Simulation summary

Be(0001) on LaAlO3(10−14) (rhombohedral perovskite structure) by r2SCAN+rVV10 (remark: this method failed its lab check) => work of separation 1.19 J/m², work of adhesion (at most twice the metal's surface energy) 1.19 J/m², contact angle 114 degrees
MoC(10−10) (tungsten carbide structure)–Pd(111) interface by r2SCAN+rVV10 => work of separation 4.57 J/m², work of adhesion (at most twice the metal's surface energy) 3.78 J/m², contact angle 0 degrees, spacing 1.72 Å
I4/mcm Mo₅Si₃(100)/Pnma Sr₂Si(100) stack by r2SCAN+rVV10 (remark: this method failed a lab check: work of separation) => work of separation 2.08 J/m²
P-3m1 SnS₂(0001)/R-3m LaCuO₂(01-12) stack by r2SCAN+rVV10 => work of separation 0.50 J/m², shortest distance across 3.26 Å, interface dipole 1.23 eV
P63/mcm Y5Ge3(0001) on Pnma PtGe(101) by r2SCAN+rVV10 => work of separation 3.23 J/m², shortest distance across 2.51 Å, contact potential -2.63 eV
I4₁/amd TaBO₄(100)/P4mm BaTiO₃(110) stack by r2SCAN+rVV10 => work of separation 2.10 J/m², shortest distance across 2.02 Å, interface dipole 2.31 eV
Fm-3m NiSi₂(111)/P2₁/c Ba₃As₁₄(010) stack by r2SCAN+rVV10 (remark: this method failed a lab check: work of separation) => work of separation 0.84 J/m²
P6₃/mmc InSe(0001)/Cmcm InI(010) stack by r2SCAN+rVV10 => work of separation 0.28 J/m², shortest distance across 3.54 Å, interface dipole 0.05 eV
Pnma Sb₂Se₃(100)/F-43m InAs(100) stack by r2SCAN+rVV10 => work of separation 0.29 J/m², shortest distance across 2.83 Å, interface dipole -0.34 eV
Cc Cu₂GeSe₃(010)/F-43m GaP(110) stack by r2SCAN+rVV10 => work of separation 1.61 J/m², shortest distance across 2.20 Å, interface dipole 0.29 eV
R3c BaB₂O₄(11-20)/R-3m Sb₂Te₃(0001) stack by r2SCAN+rVV10 => work of separation 0.34 J/m², shortest distance across 2.60 Å, interface dipole -0.73 eV
Nb₂C(0001) (anti-CdI2 structure)–Cd(0001) interface by r2SCAN+rVV10 => work of separation 2.90 J/m², work of adhesion (at most twice the metal's surface energy) 0.92 J/m², contact angle 0 degrees, spacing 2.48 Å
YVO₄(100) (zircon structure)–Ir(001) interface by r2SCAN+rVV10 (remark: this method failed a lab check: a work of adhesion's change between two substrates) => work of separation 1.12 J/m², work of adhesion (at most twice the metal's surface energy) 1.12 J/m², contact angle 133 degrees
C(0001) (graphite structure)–Rh(111) interface by r2SCAN+rVV10 (remark: this method failed its lab check) => work of separation 0.72 J/m², work of adhesion (at most twice the metal's surface energy) 0.72 J/m², contact angle 137 degrees [measured: Rh on C (graphite): work of adhesion = 3.185 J/m² (2273 K, liquid metal, carbon-free melt, non-equilibrium contact)]
Pm-3m TmAu(111) on P-3m1 BaMg2As2(0001) by r2SCAN+rVV10 (remark: this method failed a lab check: work of separation) => work of separation 1.50 J/m²
Im-3m Nb(110)/C2/c Y₂GeO₅(20-1) stack by r2SCAN+rVV10 (remark: this method failed a lab check: work of separation) => work of separation 1.92 J/m²